Simulation summary

According to LDA, trigonal Hf2ZrVN4 (space group P3m1, trigonal) (lattice parameters set to Hf2ZrTaN4 values) has a calculated Eg of 0.0 eV.

According to LMBJ, orthorhombic Li2HgSiSe2Te2 (space group Fmm2, orthorhombic) (strained +2.4% in shear between [010] and [100]) has a calculated Eg of 1.2 eV.